Calculations on B replacing Si in hafnon (hafnium(IV) silicate) (charge +1, spin 1, about C2v symmetry, nucleus: Hf with 8 O at 2.05 to 2.32 Å, 2.32 Å from the atom with the most spin, mean of 2 alike) with DD-PBE0 on HSE06 geometries (remark: a lower, rearranged state exists; the isotropic part lacks core polarization) yield an A_iso(¹⁷⁷Hf) of -5.46 MHz and a dipolar ¹⁷⁷Hf hyperfine coupling constant T (A∥ = a_iso + 2T) of -0.36 MHz.
Calculations on a Cl atom (in Cl4HOSi2; bonded to Si; one of 4 alike) of the adsorbed product of the step O-Si(SiCl3)Cl2* + H2O → O-Si(SiCl3)Cl(OH)* + HCl (earlier: Si2Cl6 binds at O-H and loses Cl as HCl; SiCl3 = trichlorosilyl) on amorphous InGaZnO4 with 6.9 OH per nm² (coverage 0.86 per nm²) with HSE06 ΔSCF on r2SCAN+rVV10 geometries (remark: its lab check passed, but had no case like this; one small patch, and a learned potential made the glass; the surface is metastable, as it has a lower form; the product may have lower forms) yield a Cl 2p3/2 binding energy (referenced to the vacuum level of the adsorbate-free surface, calibrated to one measured line) of 205.19 eV.
Calculations on an O atom (neighbours Ga at 1.87 Å (which has 3 O), Ga at 1.87 Å (4 O), Ga at 1.94 Å (5 O); 2.42 Å from the defect) at an O vacancy (charge 0; the missing O was bonded to 3 Ga; nearest metals Ga at 1.3 Å, Ga at 1.7 Å, Ga at 3.0 Å, Ga at 3.2 Å and Ga at 3.3 Å) in amorphous Ga2O3 (a-Ga2O3) with DFT-r2SCAN (remark: such values missed their lab check; a learned potential made the glass; includes a lasting rearrangement of the glass) yield a ¹⁷O C_Q of 5.84 MHz and a ηQ of 0.29.
With optB88-vdW//r2SCAN+rVV10, we obtain for bis(ethylcyclopentadienyl)ruthenium adsorbed on a full inhibitor layer of ethanol (bound by EtOH + OH* → C2H5O* + H2O; 5.6 per nm²) on Cu2O(100) with a bridging OH density of 5.6 nm⁻², as a model of the native oxide on Cu (1.43 nm² cell) (remark: not checked against measurements) a molecular adsorption energy, E(surface + molecule) − E(surface) − E(molecule) of -0.78 eV.
Calculations on MoO2Br2 adsorbed on a full inhibitor layer of aniline (bound by aniline → C6H6N* + ½ H2; 4.5 per nm²), less one molecule per cell, on bare TiN(100) (1.78 nm² cell) with transition-state theory on r2SCAN+rVV10 (remark: not checked against measurements; with estimated vibrations) yield an Arrhenius E_des for intact molecular desorption at 400 °C of 3.85 eV, a base-10 logarithm of the Arrhenius A factor for non-dissociative desorption in s⁻¹ at 400 °C of 19.1, a log10 of the molecular desorption rate constant in s⁻¹ at 250 °C of -18.0, a log10 of the molecular desorption rate constant in s⁻¹ at 400 °C of -9.7 and a log10 of the molecular desorption rate constant in s⁻¹ at 550 °C of -4.5.
Calculations on intact adsorbed iPrOH on fluorinated m-HfO2(-111) at a coverage of 18.3 F atoms nm⁻² (coverage 0.76 per nm²) with r2SCAN on r2SCAN+rVV10 geometries (remark: the surface is metastable, as it has a lower form; a bond of the surface opens) yield an adsorbate-induced vacuum level shift relative to the adsorbate-free surface of -0.72 eV.
With DFT (LDA), we obtain for monoclinic (P21/c) ZrO2 with Gd on 6.25% of the cation sites, Si on 3.12% of the cation sites and compensating vacancies on 1.56% of the O sites (stress-free, one quasi-random Zr29Gd2SiO63 cell) (remark: not checked against measurements) a relative energy with respect to the ferroelectric Pca2_1 phase of -21.2 meV per formula unit.
Calculations on a Zn atom (bonded to 4 O; 3.66 Å from the defect) at an O vacancy (charge 0; the missing O was bonded to 2 In and 2 Zn; nearest metals Zn at 1.6 Å, Zn at 1.7 Å, In at 1.9 Å, In at 2.6 Å and Ga at 3.4 Å) in amorphous 2:1:2 indium-gallium-zinc oxide with HSE06 on r2SCAN geometries (remark: such values missed their lab check; a learned potential made the glass; the sign means little, as η is near 1) yield a C_Q (e²qQ/h) of ⁶⁷Zn of -27.5 MHz.
Calculations on SiH3CH3 adsorbed on W(110) with rev-vdW-DF2 (remark: this method missed its lab check) yield a chemisorption or physisorption energy (negative if bound) of -2.84 eV and a formation energy w.r.t. CH4(g) + SiH4(g) + H2(g) of -2.59 eV.
Calculations on an O atom (bonded to 2 In and 1 Zn; to 3 In without the defect; 3.88 Å from the defect) at an O vacancy holding two H (charge +2; as one H on metal and a hydroxyl; the missing O was bonded to 1 In, 1 Ga and 2 Zn; nearest metals Zn at 1.7 Å, Ga at 2.0 Å, Zn at 2.1 Å, In at 3.0 Å and Ga at 3.4 Å) in amorphous In-Ga-Zn oxide (In:Ga:Zn = 3:1:2) with DFT-r2SCAN (remark: not checked against measurements; a learned potential made the glass; includes a lasting rearrangement of the glass; without the cell's charged background, about 0.2 eV higher per unit of positive charge; with the core hole its sign may differ) yield a ΔEB(O 1s, initial state) with respect to the pristine-film O average of -0.28 eV and an O 1s BE shift (initial state only, same atom, defective minus pristine) of 0.20 eV.
Calculations on I⁺ fragment ion production via e⁻ + BCl2I → BCl2 + I⁺ + 2e⁻ in the gas phase with ωB97M-V//ωB97X-D3(BJ) (remark: not checked against measurements) yield a minimum energy thermochemically required for the reaction at 0 K of 13.74 eV.
Calculations on tricarbonyl(trimethylenemethane)ruthenium adsorbed on a full inhibitor layer of aniline (bound by aniline → C6H6N* + ½ H2; 2.0 per nm²), less one molecule per cell, on clean (0001) facet of Co (1.47 nm² cell) with transition-state theory on rev-vdW-DF2//r2SCAN+rVV10 (remark: not checked against measurements; with estimated vibrations) yield an Arrhenius E_des for intact molecular desorption at 250 °C of 0.68 eV, a log10 of the molecular desorption rate constant in s⁻¹ at 150 °C of 10.0, a log10 of the molecular desorption rate constant in s⁻¹ at 250 °C of 11.6 and a log10 of the molecular desorption rate constant in s⁻¹ at 350 °C of 12.6.
Calculations on wz-Al0.67Sc0.33N with a cation-site Y concentration of 8.33% ((0001) film at +1% biaxial strain, one quasi-random Al28Sc16Y4N48 cell, single domain) with r2SCAN+rVV10 (remark: not checked against measurements) yield an elastic stiffness constant C11 of 272 GPa, an elastic stiffness constant C12 of 145 GPa, an elastic stiffness constant C13 of 131 GPa, an elastic stiffness constant C33 of 174 GPa and an elastic stiffness constant C44 of 104 GPa.
With r2SCAN+rVV10, we obtain for the reaction Ru(EtCp)2 → C14H17Ru* + H* (by C-H scission; Ru(EtCp)2 = bis(ethylcyclopentadienyl)ruthenium) at a full inhibitor layer of aniline (bound by aniline → C6H6N* + ½ H2; 2.6 per nm²) on clean (110) facet of Mo (1.54 nm² cell) (remark: an unconfirmed saddle) a transition-state Bader charge of the reacting C atom of -0.08 e and a transition-state Bader charge of the reacting H atom of -0.27 e.
Calculations on gaseous Rh(C2H4)2(acac) (10 Pa in 100 Pa of N2, acac: acetylacetonate) with unimolecular rate theory on r2SCAN-D4//PBE0-D3(BJ) (remark: the same calculation in ωB97M-V missed its lab check on main-group rates) yield an upper bound on the total one-step unimolecular decomposition rate constant, as log10(k/s⁻¹), at 100 °C of -7.2, an upper bound on the total one-step unimolecular decomposition rate constant, as log10(k/s⁻¹), at 200 °C of -1.6, an upper bound on the total one-step unimolecular decomposition rate constant, as log10(k/s⁻¹), at 300 °C of 2.0, an upper bound on the total one-step unimolecular decomposition rate constant, as log10(k/s⁻¹), at 400 °C of 4.5 and a lower bound on decomposition temperature T_dec, defined by a total one-step unimolecular rate of 0.01 s⁻¹ of 190 °C.
Calculations on O⁺ fragment ion production via e⁻ + Ir(O)H → IrH + O⁺ + 2e⁻ in the gas phase with B2GP-PLYP-D3(BJ)//ωB97X-D3(BJ) (remark: not checked against measurements) yield a minimum energy thermochemically required for the reaction at 0 K of 18.50 eV.
With DFT-r2SCAN, we obtain for an O atom (of a hydroxyl; neighbours Zn at 1.95 Å (which has 4 O), In at 2.21 Å (6 O), In at 2.21 Å (5 O); H at 1.060 Å; 1.06 Å from the defect) at interstitial H (charge -1; as a hydroxyl; nearest metals Zn at 2.2 Å, In at 2.4 Å, Zn at 2.5 Å, In at 2.6 Å and Zn at 2.6 Å) in non-crystalline In-Zn oxide of metal composition In:Zn = 1:3 (remark: not checked against measurements; a learned potential made the glass; it may ionize in a larger cell; metals trap two of the electrons, and in HSE06 such forms are almost never as stable as charge +1; includes a lasting rearrangement of the glass; without the cell's charged background, about 0.2 eV higher per unit of positive charge; with the core hole its sign may differ) a ΔEB(O 1s, initial state) with respect to the pristine-film O average of 0.24 eV and an O 1s BE shift (initial state only, same atom, defective minus pristine) of -0.12 eV.
Calculations on I41/amd TiO2 (anatase) as a freestanding (101) slab 4 cation layers thick (2×1 cell, with 4 HF taken up on each face per 39 Å² cell) with r2SCAN on r2SCAN+rVV10 geometries (remark: not checked against measurements) yield an E_surf (mean of both faces, relative to the crystal and free HF at 0 K) of -1.08 J m⁻² and an average adsorption energy E_ads per HF molecule, referenced to the clean slab (negative if favourable) of -1.055 eV.
Calculations on one N2 molecule on freestanding O-doped porous graphene (pore of one missing six-atom ring, 6 substitutional O atoms at the rim) (in its physisorption well) with r2SCAN+rVV10 yield a displacement of the most displaced sheet atom of 0.02 angstrom and a total spin magnetic moment of 0.00 μ_B.
Calculations on the gas-phase reaction Ag(NEtMe) → Ag(NHMe) + C2H4 with PBE0-D3(BJ) yield an imaginary frequency of the transition state (absolute value) of 1904 cm-1, a TS C-H bond distance (cleaving bond) of 1.494 angstrom, a TS N-C bond distance (cleaving bond) of 1.520 angstrom and a TS N-H bond distance (bond being made) of 1.252 angstrom.
Calculations on the reaction SiH2Cl2(g) → SiHCl2* + H* (dissociative adsorption) at the two atoms of one dimer (bare Si and bare Si) on clean Si0.5Ge0.5(001)-2×1 (2.46 nm² cell) with transition-state theory on r2SCAN+rVV10 (remark: this method missed its lab check on barriers; one random arrangement of the alloy) yield a log10 of the surface reaction rate constant in s⁻¹, starting from the adsorbed state, at 800 °C of 11.0 and a log10 of the surface reaction rate constant in s⁻¹, starting from the adsorbed state, at 1000 °C of 11.2.
With r2SCAN+rVV10, we obtain for polar orthorhombic (Pca21) HfO2 with B on 6.25% of the cation sites and compensating vacancies on 1.56% of the O sites (stress-free, one quasi-random Hf30B2O63 cell, lowest unconstrained path found for polarization reversal in 32 formula units) (remark: not checked against measurements) a polarization switching barrier of 65.3 meV per formula unit.
With DFT-r2SCAN, we obtain for the P21/c monoclinic phase of ZrO2 with Gd dopants at 18.8% of cation sites and charge-neutralizing O vacancies at 4.69% of sites (stress-free, one quasi-random Zr26Gd6O61 cell) (remark: not checked against measurements) an ε∞ (mean) of 4.64.
With ωB97M-V//ωB97X-D3(BJ), we obtain for gaseous Mo(NtBu)2F2 (name: bis(tert-butylimido)difluoromolybdenum) a weight of N-centered 2p orbitals in the vertical-ionization hole orbital of 70 %, a weight of C-centered 2p orbitals in the vertical-ionization hole orbital of 13 %, a weight of Mo-centered 4d orbitals in the vertical-ionization hole orbital of 7 % and a r_rms (ionized orbital, vertical ionization) of 2.1 angstrom.